Simulation summary

Formula & Space group & System & Theory & Result \\
\hline
trigonal Ga$_5$AgBa$_7$Se$_{15}$ & No. 159 & - & r2SCAN+rVV10 shifted to the HSE06 gap & refractive index at 589 nm (across c) 2.56; refractive index at 589 nm (along c) 2.59 \\
C9H10N3O9Sm & P-1 & - & r2SCAN+rVV10 & mean Bader charge (Sm) 2.34 e; mean Bader charge (C) 0.68 e; mean Bader charge (O) -1.28 e; mean Bader charge (N) -0.53 e; mean Bader charge (H) 0.47 e \\
rhombohedral SnRh$_4$Sc$_3$ & No. 166 & Sn-119 Mossbauer data & r²SCAN & isomer shift against CaSnO3 or SnO2 (Sn) 1.35 mm/s; quadrupole splitting (Sn) -0.04 mm/s; field gradient Vzz (Sn) 0.43 ×10²¹ V/m²; field gradient's asymmetry (Sn) 0.00 \\
inverse spinel Ga$_2$NiO$_4$ & No. 74 & - & r2SCAN+U & largest spin moment within a sphere 1.68 μB; best other order less best altermagnet -2.9 meV per magnetic atom \\
trigonal Nb$_2$CoRa$_3$O$_9$ & No. 164 & - & r2SCAN+U & field gradient Vzz (Co) 9.10 ×10²¹ V/m²; field gradient's asymmetry (Co) 0.09; quadrupole coupling size (Co) 92.4 MHz; highest NQR line (Co) 19.8 MHz; field gradient Vzz (Nb) 0.91 ×10²¹ V/m²; field gradient's asymmetry (Nb) 0.21 \\
trigonal Ga$_2$ZnY$_3$ & No. 164 & - & r²SCAN & shear modulus 41.3 GPa; Young's modulus 104 GPa; Poisson ratio 0.25; density 5.77 g/cm³; hydrostatic bulk modulus 70.0 GPa; universal anisotropy index 1.1 \\
orthorhombic PbTlI$_2$Br & No. 63 & - & r2SCAN shifted to the HSE06 gap+SOC & computed onset above band gap 0.18 eV; onset of direct absorption at 10 per μm 2.78 eV; direct absorption at 589 nm 0.00 per μm; efficiency of an ideal solar cell 0.5 μm thick by direct absorption 15.9 % \\
chalcopyrite CdSiAs$_2$ & - & - & r²SCAN & mean Bader charge (Cd) 0.58 e; mean Bader charge (Si) 1.33 e; mean Bader charge (As) -0.96 e \\
CaPdGe2 & Cmcm & - & r²SCAN & formation energy -0.6 eV per atom \\
monoclinic UPbO$_4$ & No. 15 & - & r²SCAN & hole mass (at 4° from the normal to the bc plane) 1.2 m_e; hole mass (along b) 1.4 m_e; hole mass (at 4° from c) 4.7 m_e \\
tetragonal FeNa$_2$F$_6$ & No. 139 & - & r2SCAN+U & hole mass (in the ab plane) 3.3 m_e \\
tetragonal Ca$_2$Fr$_3$I$_2$Br$_5$ & No. 139 & - & r2SCAN+rVV10 & hole mass (in the ab plane) 2.3 m_e; hole mass (along c) 18 m_e \\
YCdInCl6 & P-31c & - & r2SCAN+rVV10 & gap slope with pressure -310 meV/GPa; computed gap slope with log volume 5.24 eV; computed least direct gap slope with log volume 5.24 eV; hydrostatic bulk modulus 16.9 GPa \\
orthorhombic LiB$_6$C & No. 38 & - & r²SCAN & energy above hull 0.0 meV/atom; cohesive energy 6.07 eV/atom; density 2.34 g/cm³ \\
orthorhombic Fe$_3$Sr$_2$O$_3$S$_2$ & No. 55 & - & r²SCAN & Curie Weiss temperature -452 K \\
tetragonal AuMgSc$_2$ & No. 123 & - & r²SCAN & formation energy -0.5 eV per atom \\